Ni$_{2}$Cu$_{7}$Zn$_{7}$Al$_{3}$ [R3m] | DFT (r2SCAN) | net magnetic moment μ: 0.0 μB/atom
Ni2TiTe2 [C2/m] | r2SCAN+rVV10 | net magnetic moment μ: 0.0 μB/atom
Ga6PbSi4 [R-3c] | DFT (r2SCAN) | net magnetic moment μ: 0.0 μB/atom
ZnPtUO6 [P312] | hybrid DFT (HSE06) | net magnetic moment μ: 0.0 μB/atom
CsAu$_{3}$ [P6/mmm] | DFT (r2SCAN) | net magnetic moment μ: 0.0 μB/atom
ThRhGe$_{3}$ [I4mm] | DFT (r2SCAN) | net magnetic moment μ: 0.0 μB/atom
Cs2Au2Cl5 [Cmmm] | rev-vdW-DF2 | net magnetic moment μ: 0.0 μB/atom
BaPtP [P213] | r2SCAN+rVV10 | net magnetic moment μ: 0.0 μB/atom
Sc2WO6 [P321] | DFT (r2SCAN) | net magnetic moment μ: 0.0 μB/atom
LiCu$_{3}$Sn$_{3}$O$_{8}$ [R-3m] | DFT (r2SCAN) | net magnetic moment μ: 0.0 μB/atom
YbRu2Ge2 [I4/mmm] | DFT (r2SCAN) | net magnetic moment μ: 0.0 μB/atom
Ba2TiOF6 [Cc] | DFT (r2SCAN) | net magnetic moment μ: 0.0 μB/atom